Task: estimate the r2SCAN+rVV10 result for TbH2Br (R-3m).
Answer: B$_{0}$ 40 GPa